Simulation summary

formula, space group, theory, lowest optical phonon frequency at Γ (imaginary shown as negative) [cm⁻¹], phonon-limited in-plane resistivity ρ_ab at 300 K [μΩ-cm], phonon-induced electrical resistivity in the c direction at 300 K [μΩ-cm], electron-phonon coupling parameter, mean free path of electrons at 300 K [nm]
rhombohedral Al2PtBa, "R3m, No. 160", PBEsol, 62.57, 44.98, 121.5, 0.861, 4.324